Simulation summary

formula  system  method  remark  apparent activation energy relative to the separated reactants [eV]  activation energy E_a referenced to the adsorbed state [eV]  reaction energy with the products still adsorbed, referenced to the separated reactants [eV]  net reaction energy with reactants and products at infinite separation [eV]
amorphous SiO2 film surface with an areal OH density of 4.1/nm²  reaction O-[C5H13O2Si]* + MoCl5 → O-MoCl4* + [C5H13O2Si]Cl at a full inhibitor layer of trimethoxy(propyl)silane (bound by Si(nPr)(OMe)3 + H* → SiC5H13O2* + CH4O; 2.8 per nm²), less one molecule per cell,, 1.45 nm² cell  r2SCAN+rVV10  not checked against measurements; one patch of a glass that a learned potential made; the slab has a lower form  1.29  2.45  -0.31  0.23